At the r²SCAN with independent particles and HSE06's gap level, cadmium orthosilicate [#62] (gap: HSE06, wavelength: 420, thickness: 500) shows a polarization anisotropy of the absorption onset of 0.04 eV, an α at λ = 420 nm of 0.00 per μm, a photovoltaic efficiency limit for an absorber thickness of 500 nm of 0.0 %, a high-frequency dielectric constant ε∞ in the independent-particle approximation of 2.91 and an Abbe number of 32.4.
At the r²SCAN with independent particles and HSE06's gap level, 2H-MoTe2 [P63/mmc] shows a polarization anisotropy of the absorption onset of 0.24 eV, a high-frequency dielectric constant ε∞ in the independent-particle approximation of 15.40, a photovoltaic efficiency limit for an absorber thickness of 500 nm of 23.6 % and an α at λ = 589 nm of 32.13 per μm. In experiments on it, the electronic permittivity is 8.4 (2H, along c, from reflectance at 1.6 um, at liquid-nitrogen temperature).
According to r²SCAN with independent particles and r²SCANh's gap, ZnLuRbSe3 [#63] (gap: own, wavelength: 589, thickness: 500) has a polarization anisotropy of the absorption onset of 0.18 eV, an α at λ = 589 nm of 0.00 per μm, a photovoltaic efficiency limit for an absorber thickness of 500 nm of 1.7 %, a high-frequency dielectric constant ε∞ in the independent-particle approximation of 5.14 and an Abbe number of 14.8.
At the r²SCAN with independent particles and HSE06's gap level, tantalum pentoxide [#59] (gap: HSE06, wavelength: 589, thickness: 500) shows a polarization anisotropy of the absorption onset of 0.15 eV, an α at λ = 589 nm of 0.00 per μm, a photovoltaic efficiency limit for an absorber thickness of 500 nm of 0.0 %, a high-frequency dielectric constant ε∞ in the independent-particle approximation of 4.30 and an Abbe number of 26.1. Experiment gives Ta2O5 (phase not stated) an electronic permittivity of 4.8.